Cu-Ag-Al compound CuAg5Al9 in C2, monoclinic / PET-OMAD-S (machine-learned potential) / energy of formation -0.07 eV per atom
Nb-Co compound Nb3Co in Pm-3n, cubic, neutral Co-on-Nb antisite defect, simulation box of 32 atoms / PBEsol / density of states within about 0.4 eV of the Fermi level 1.093 states/eV per atom
A15 Fe in Pm-3n, (001) surface, 9.4 Å film / PBEsol / net moment 2.27 μB per atom
Al2B4N5As in Cm, monoclinic, Al-site Si (site 1 of 2), sublattice concentration 1/8 / HSE06 / computed widest gap near the Fermi level 0.414 eV / computed gap between filled and empty levels 0.000 eV
Mo-Mn-Fe-Al compound MoMnFeAl in P4mm, tetragonal, Mn-site vanadium, sublattice concentration 1/8 / r2SCAN / lattice constant a 2.944 Å / lattice constant c 5.787 Å / mean distance from the doped site to its 14 nearest neighbours 2.722 Å / change in volume per atom 0.908 %
Sc2Pt4AlGe in Amm2, (010) surface, 5.3 Å film / HSE06 / density of states within about 0.2 eV of the Fermi level 0.408 states/eV per atom
scandium ruthenium phosphide (Sc2Ru12P7) in P-6, hexagonal, P-site Se (7-fold site), sublattice concentration 1/14 / PBEsol / substitution energy 1.76 eV
In4As3Sb in P-4m2, tetragonal, As-site Sn (site 2 of 2), sublattice concentration 1/12 / mBEEF (remark: doubtful) / net spin moment of the cell 0.500 μB / largest spin moment on one atom 0.107 μB
KBiSTe in R3m, (11-20) surface, 6.4 Å film / HSE06 / computed smallest direct gap 1.691 eV
manganese iridium silicide (Mn2IrSi) in F-43m, cubic / PBEsol / lattice constant a 5.762 Å / density 11.46 g/cm³ / mean distance to the nearest neighbour 2.495 Å / shortest distance between two atoms 2.495 Å
Zr2I4BrCl in Pm, monoclinic / r2SCAN+D3(BJ) / volume 36.4 Å³ per atom
Ti-Rh compound Ti4Rh3 in R-3, rhombohedral, neutral Ti-site vacancy (next to 8 Ti), 28-atom cell, Rh-rich growth conditions / PBEsol / defect formation energy 0.05 eV
RbAuC2 in P4/mmm, (110) surface, 15.8 Å film / mBEEF / ionization potential 5.03 eV
silver zinc gallium sulfide (AgZnGaS3) in Cm, monoclinic, S-site Se (next to 1 Ag, 1 Ga and 2 Zn), sublattice concentration 1/18 / HSE06 / substitution energy 0.23 eV
Sb4S3Se3 in Pmc21, orthorhombic, 2D form, 2-layer slab / r2SCAN+D3(BJ) (remark: doubtful) / ionization potential 5.45 eV
Hf-Ni-Mn compound HfNi7Mn8 in I4/mmm, tetragonal, dopants close together / MACE-MPA-0 (machine-learned potential) / interaction energy of the pair (negative for attraction) -0.080 eV
RbTlIn2I3Cl in Pm, monoclinic / PET-MAD-S 1.6 (machine-learned potential) / elastic Debye temperature 88.34 K
chalcopyrite CuGaS2, Ga-site Se, Se doping level: 10% / HISS / computed widest gap near the Fermi level 1.284 eV / computed gap between filled and empty levels 1.157 eV / net spin moment of the cell 1 μB / largest spin moment on one atom 0.332 μB [measured: undoped CuGaS2 (chalcopyrite, I-42d): band gap 2.43 eV (direct)]
Ta-W-Mo compound TaWMo2 in Imm2, orthorhombic, neutral N interstitial, simulation box of 36 atoms / HSE06 / density of states within about 0.4 eV of the Fermi level 0.363 states/eV per atom
barium calcium lead selenide (Ba2CaPbSe4) in P2/m, monoclinic / PBEsol / volume 30.9 Å³ per atom
Ni-Cu-Sn compound NiCu11Sn4 in Pmm2, orthorhombic, neutral Sn-on-Cu antisite defect (site 2 of 6), simulation box of 32 atoms / AM05 / density of states within about 0.4 eV of the Fermi level 0.270 states/eV per atom
Ta4Nb2C5 in C2/m, (110) surface, 9.0 Å film / r2SCAN / density of states within about 0.2 eV of the Fermi level 0.465 states/eV per atom
strontium silver copper antimonide (SrAgCu2Sb2) in P-3m1, trigonal, Sb-site Ga, sublattice concentration 1/8 / HSE06 / density of states within about 0.4 eV of the Fermi level 0.278 states/eV per atom
Pd2Ni2GeSi in P4mm, tetragonal, neutral Si-on-Pd antisite defect (next to 4 Ge, 4 Ni, 4 Pd and 1 Si), simulation box of 24 atoms / PBEsol / density of states within about 0.4 eV of the Fermi level 0.355 states/eV per atom